{"compound": "Nb-doped SnO2 (P42/mnm, 2.08% of Sn sites substituted, 5.7×10²⁰ cm⁻³)", "system": "periodic dopants in charge state q = 0, undoped lattice parameters from r2SCAN, w/o SOC", "method": "TASK on r2SCAN geometries", "remark": "the same calculation in HSE06 missed its lab check; dopant states pin the Fermi level, so the carrier count is an estimate", "height of the Fermi level above the valence band top [eV]": 3.373, "doping-induced increase in optical bandgap [eV]": 0.824, "electron optical effective mass [m0]": 0.344, "unscreened plasma frequency [eV]": 1.27}
{"compound": "InGaZnO4:Sn (R3m) at a doping concentration of 7.7×10²⁰ cm⁻³ (6.25% of Ga replaced)", "system": "layered Ga/Zn ordering, periodically repeated neutral impurities, r2SCAN lattice of the pure host crystal, spin-orbit coupling not included", "method": "LAK on r2SCAN geometries", "remark": "the same calculation in HSE06 missed its lab check", "height of the Fermi level above the valence band top [eV]": 2.843, "doping-induced increase in optical bandgap [eV]": 0.873, "electron optical effective mass [m0]": 0.393, "unscreened plasma frequency [eV]": 1.64}
{"compound": "Ge (Fd-3m) with As on 3.12% of the Ge sites (1.4×10²¹ cm⁻³)", "system": "periodic array of neutral dopants, at the undoped r2SCAN lattice, no spin-orbit coupling, conduction band edge taken at L", "method": "HSE06 on r2SCAN geometries", "remark": "this method missed its lab check; the Fermi level is uncertain; the sampled k-points may miss some valleys", "height of the Fermi level above the valence band top [eV]": 1.191, "doping-induced increase in optical bandgap [eV]": 0.535}
{"compound": "ZnO (P63mc) with B on 2.78% of the Zn sites (1.2×10²¹ cm⁻³)", "system": "periodic array of neutral dopants, at the undoped r2SCAN lattice, no spin-orbit coupling", "method": "TASK on r2SCAN geometries", "remark": "the same calculation in HSE06 missed its lab check", "height of the Fermi level above the valence band top [eV]": 3.095, "doping-induced increase in optical bandgap [eV]": 1.168, "electron optical effective mass [m0]": 0.470, "unscreened plasma frequency [eV]": 1.86}